Computed values

BC2P (Pna2_1) was studied in an optimally tuned hybrid (PBE-based), where its calculated excess of the least direct gap over the band gap, by the optimally tuned hybrid equals 0.45 eV, its tuned share of exact exchange at short range equals 23.8 % and its spread of the Wannier function that it's tuned on equals 1.78 Å².
Within an optimally tuned hybrid (PBE-based, with a spin-orbit correction), CdP2Si (I-42d) is found to have a calculated excess of the least direct gap over the band gap, by the optimally tuned hybrid of 0.00 eV.
La2O2Te (I4/mmm) was studied in an optimally tuned hybrid (PBE-based, with a spin-orbit correction), where its calculated excess of the least direct gap over the band gap, by the optimally tuned hybrid equals 0.17 eV.
rhombohedral LiNbO3 (R3c) was studied in an optimally tuned hybrid (PBE-based, with a spin-orbit correction), where its calculated excess of the least direct gap over the band gap, by the optimally tuned hybrid equals 0.09 eV.
Within an optimally tuned hybrid (PBE-based, with a spin-orbit correction), molybdenum oxide (MoO3) (Amm2) is found to have a calculated excess of the least direct gap over the band gap, by the optimally tuned hybrid of 1.05 eV.
Within an optimally tuned hybrid (PBE-based), Al2N3H3 (Cmc21) is found to have a calculated excess of the least direct gap over the band gap, by the optimally tuned hybrid of 0.00 eV, a tuned share of exact exchange at short range of 30.1 % and a spread of the Wannier function that it's tuned on of 3.90 Å².
pyrochlore O7Y2Zr2 was studied in an optimally tuned hybrid (PBE-based, with a spin-orbit correction), where its calculated excess of the least direct gap over the band gap, by the optimally tuned hybrid equals 0.02 eV.
Within an optimally tuned hybrid (PBE-based, with a spin-orbit correction), CaKMoO8Re (P2/c) is found to have a calculated excess of the least direct gap over the band gap, by the optimally tuned hybrid of 0.00 eV.
Within an optimally tuned hybrid (PBE-based, with a spin-orbit correction), Cs2GaORbS2 (P2_1/c) is found to have a calculated excess of the least direct gap over the band gap, by the optimally tuned hybrid of 0.08 eV.
delafossite AgO2Sc was studied in an optimally tuned hybrid (PBE-based, with a spin-orbit correction), where its calculated excess of the least direct gap over the band gap, by the optimally tuned hybrid equals 0.62 eV.
ScAl3N4 (Pmn21) was studied in an optimally tuned hybrid (PBE-based), where its calculated excess of the least direct gap over the band gap, by the optimally tuned hybrid equals 0.00 eV, its tuned share of exact exchange at short range equals 25.2 % and its spread of the Wannier function that it's tuned on equals 1.50 Å².
Within an optimally tuned hybrid (PBE-based, with a spin-orbit correction), AsCsO3Sr (P2_13) is found to have a calculated excess of the least direct gap over the band gap, by the optimally tuned hybrid of 0.07 eV.
yttrium aluminum nitride (YAl2N3) (Cmc2_1) was studied in an optimally tuned hybrid (PBE-based, with a spin-orbit correction), where its calculated excess of the least direct gap over the band gap, by the optimally tuned hybrid equals 0.16 eV.
As9P2Rb3 (Pbcn) was studied in an optimally tuned hybrid (PBE-based, with a spin-orbit correction), where its calculated excess of the least direct gap over the band gap, by the optimally tuned hybrid equals 0.00 eV.
CsCuPSe2Te (P2_1/c) was studied in an optimally tuned hybrid (PBE-based, with a spin-orbit correction), where its calculated excess of the least direct gap over the band gap, by the optimally tuned hybrid equals 0.22 eV.
CsF2NbO2 (Pc) was studied in an optimally tuned hybrid (PBE-based, with a spin-orbit correction), where its calculated excess of the least direct gap over the band gap, by the optimally tuned hybrid equals 0.16 eV.
Within an optimally tuned hybrid (PBE-based), neodymium palladium platinum oxide (Nd2PdPtO5) (P2/m) (remark: 4f levels left out) is found to have a calculated excess of the least direct gap over the band gap, by the optimally tuned hybrid of 0.17 eV, a tuned share of exact exchange at short range of 21.3 % and a spread of the Wannier function that it's tuned on of 1.80 Å².
ordered Ba0.5Ca0.5O2 (P-1) was studied in an optimally tuned hybrid (PBE-based, with a spin-orbit correction), where its calculated excess of the least direct gap over the band gap, by the optimally tuned hybrid equals 0.00 eV.
Within an optimally tuned hybrid (PBE-based, with a spin-orbit correction), MgZnSi2P4 (C2) is found to have a calculated excess of the least direct gap over the band gap, by the optimally tuned hybrid of 0.00 eV.
Within an optimally tuned hybrid (PBE-based, with a spin-orbit correction), ordered In0.25Ga0.75N (Cmc2_1) is found to have a calculated excess of the least direct gap over the band gap, by the optimally tuned hybrid of 0.00 eV.
Within an optimally tuned hybrid (PBE-based, with a spin-orbit correction), rubidium zinc indium arsenide (RbZnInAs2) (Pnma) is found to have a calculated excess of the least direct gap over the band gap, by the optimally tuned hybrid of 0.00 eV.
zinc hafnium titanium nitride (Zn3HfTi2N6) (P31m) was studied in an optimally tuned hybrid (PBE-based, with a spin-orbit correction), where its calculated excess of the least direct gap over the band gap, by the optimally tuned hybrid equals 0.32 eV.
AlCuHgTe4Zn (I-4) was studied in an optimally tuned hybrid (PBE-based, with a spin-orbit correction), where its calculated excess of the least direct gap over the band gap, by the optimally tuned hybrid equals 0.00 eV.
Within an optimally tuned hybrid (PBE-based, with a spin-orbit correction), wurtzite TeZn is found to have a calculated excess of the least direct gap over the band gap, by the optimally tuned hybrid of 0.00 eV.